First-principles data

Formula & Case & Method & Remark & Specific resistance added to the clean boundary's [fΩ m²] & Specific resistance [fΩ m²] & Mean electron reflection probability (incident from the (1 -4 1) grain) [%] & Mean electron reflection probability (incident from the (-11 -4 5) grain) [%] & Landauer conductance per area [×10¹⁵ S/m²] \\
\hline
interstitial O atom at the boundary between fcc Ir grains meeting on (1 $\bar{4}$ 1)/($\bar{1}$1 $\bar{4}$ 5), asymmetric Σ27, 35.4° & site ranked 3 of 123 from the most stable by a learned potential, 1.06 solute atoms per nm² & PBEsol + SOC + Landauer transport & the same calculation in r2SCAN missed its lab check on pure metals' clean boundaries; the solute changed the boundary's structure & -0.005 & 0.644 & 55.6 & 55.3 & 0.8609 \\